Simulation summary

| Crystal | System | Functional | Force pulling the SiHF back (at 11.8 fs) [eV/Å] | Force pulling the SiHF back (at 22.3 fs) [eV/Å] | Force pulling the SiHF back (at 37.3 fs) [eV/Å] | Force pulling the SiHF back (at 61.3 fs) [eV/Å] | Force pulling the SiHF back (at 106.3 fs) [eV/Å] | Force pulling the SiHF back (at 157.3 fs) [eV/Å] |
|---|---|---|---|---|---|---|---|---|
| Si(100)(2×1) with H–Si–Si–H dimers after taking up 0.8 × 10¹⁴ HF/cm² | recoil ejection of SiHF from the surface, 6.135 eV center-of-mass recoil of SiHF along the outward normal, with its Si atom 1.34 Å below the highest atom and 2 Si-Si bonds to the substrate, cell area 1.18 nm², T = 0 K, one trajectory | r2SCAN molecular dynamics | 2.99 | 3.57 | 3.36 | 1.47 | 0.01 | 0.15 |